Calculated properties

a free pair of neutral helium and gallium atoms (lowest-lying state found, rV(r)/(Z_1Z_2) in atomic units) was studied in scalar-relativistic r²SCAN (remark: not checked against measurements), where its screening function (2.2 Å apart) equals 0.000551, its screening function (2.4 Å apart) equals 0.000323, its screening function (2.6 Å apart) equals 0.000188 and its screening function (2.8 Å apart) equals 0.000109.
Within scalar-relativistic r²SCAN, a free pair of neutral vanadium and technetium atoms (lowest-lying state found, rV(r)/(Z_1Z_2) in atomic units) (remark: not checked against measurements) is found to have a screening function (0.6 Å apart) of 0.0394, a screening function (0.7 Å apart) of 0.0257 and a screening function (0.8 Å apart) of 0.0163.
Within scalar-relativistic r²SCAN, a free pair of neutral titanium and arsenic atoms (lowest-lying state found, rV(r)/(Z_1Z_2) in atomic units) (remark: not checked against measurements) is found to have a screening function (0.25 Å apart) of 0.188, a screening function (0.3 Å apart) of 0.147, a screening function (0.35 Å apart) of 0.118, a screening function (0.4 Å apart) of 0.0959, a screening function (0.45 Å apart) of 0.0754 and a screening function (0.5 Å apart) of 0.0597.
Within scalar-relativistic r²SCAN, a free pair of neutral nitrogen and aluminum atoms (lowest-lying state found, rV(r)/(Z_1Z_2) in atomic units) (remark: not checked against measurements) is found to have a screening function (0.3 Å apart) of 0.224, a screening function (0.35 Å apart) of 0.181, a screening function (0.4 Å apart) of 0.147, a screening function (0.45 Å apart) of 0.119, a screening function (0.5 Å apart) of 0.0969 and a screening function (0.6 Å apart) of 0.0664.
a free pair of neutral technetium and lutetium atoms (lowest-lying state found, rV(r)/(Z_1Z_2) in atomic units) was studied in scalar-relativistic r²SCAN (remark: not checked against measurements; r2SCAN's free Tc atom has a configuration that isn't the lowest in CCSD(T)), where its screening function (1.8 Å apart) equals 6.33e-06 and its screening function (2 Å apart) equals -9.13e-05.
an isolated pair of neutral Zr and Os atoms (lowest electronic state found, the interaction energy over the bare nuclei's repulsion) was studied in scalar-relativistic r²SCAN (remark: not checked against measurements; r2SCAN's free Zr atom has a configuration that isn't the lowest in CCSD(T); lacks spin-orbit coupling, which matters here), where its screening function (1.1 Å apart) equals 0.00332, its screening function (1.2 Å apart) equals 0.00214, its screening function (1.3 Å apart) equals 0.00132, its screening function (1.4 Å apart) equals 0.000753, its screening function (1.5 Å apart) equals 0.000367 and its screening function (1.6 Å apart) equals 0.000108.
Within scalar-relativistic r²SCAN, an isolated pair of neutral Ne and Na atoms (lowest electronic state found, the interaction energy over the bare nuclei's repulsion) (remark: not checked against measurements) is found to have a screening function (0.8 Å apart) of 0.0420, a screening function (0.9 Å apart) of 0.0319, a screening function (1 Å apart) of 0.0221, a screening function (1.1 Å apart) of 0.0149, a screening function (1.2 Å apart) of 0.00998 and a screening function (1.3 Å apart) of 0.00665.
a free pair of neutral helium and zinc atoms (lowest-lying state found, rV(r)/(Z_1Z_2) in atomic units) was studied in scalar-relativistic r²SCAN (remark: not checked against measurements), where its screening function (1.2 Å apart) equals 0.00792, its screening function (1.3 Å apart) equals 0.00612, its screening function (1.4 Å apart) equals 0.00484, its screening function (1.5 Å apart) equals 0.00390, its screening function (1.6 Å apart) equals 0.00317 and its screening function (1.8 Å apart) equals 0.00214.
a free pair of neutral xenon and barium atoms (lowest-lying state found, rV(r)/(Z_1Z_2) in atomic units) was studied in scalar-relativistic r²SCAN (remark: not checked against measurements), where its screening function (2.4 Å apart) equals 0.000238, its screening function (2.6 Å apart) equals 0.000137, its screening function (2.8 Å apart) equals 7.86e-05, its screening function (3 Å apart) equals 4.61e-05, its screening function (3.25 Å apart) equals 2.56e-05 and its screening function (3.5 Å apart) equals 1.62e-05.
Within scalar-relativistic r²SCAN, a free pair of neutral hydrogen and gallium atoms (lowest-lying state found, rV(r)/(Z_1Z_2) in atomic units) (remark: not checked against measurements) is found to have a screening function (0.6 Å apart) of 0.0535, a screening function (0.7 Å apart) of 0.0374, a screening function (0.8 Å apart) of 0.0248, a screening function (0.9 Å apart) of 0.0151, a screening function (1 Å apart) of 0.00771 and a screening function (1.1 Å apart) of 0.00207.
a free pair of neutral argon and rubidium atoms (lowest-lying state found, rV(r)/(Z_1Z_2) in atomic units) was studied in scalar-relativistic r²SCAN (remark: not checked against measurements), where its screening function (1.8 Å apart) equals 0.00200, its screening function (2 Å apart) equals 0.00116, its screening function (2.2 Å apart) equals 0.000652, its screening function (2.4 Å apart) equals 0.000358, its screening function (2.6 Å apart) equals 0.000194 and its screening function (2.8 Å apart) equals 0.000105.
an isolated pair of neutral Mn and Hf atoms (lowest electronic state found, the interaction energy over the bare nuclei's repulsion) was studied in scalar-relativistic r²SCAN (remark: not checked against measurements), where its screening function (0.3 Å apart) equals 0.115, its screening function (0.35 Å apart) equals 0.0889, its screening function (0.4 Å apart) equals 0.0688, its screening function (0.45 Å apart) equals 0.0536, its screening function (0.5 Å apart) equals 0.0424 and its screening function (0.6 Å apart) equals 0.0273.